Computed values

With r²SCAN ΔSCF on r²SCAN+rVV10 geometries, we obtain for a Ga atom (bonded to 3 N) of gaseous tris(diethylamido)gallium (Ga(NEt2)3) (isolated molecule) (remark: its lab check passed, but lacked some of these elements; its calibration, in a metal, may not carry over) a binding energy Eb of the gallium 2p3/2 level with respect to the vacuum level on a scale anchored to one measured peak of 1122.41 eV.